Ga3P2Sb in P3m1 was studied in r2SCAN meta-GGA, where its ΘD (elastic) equals 362.9 K.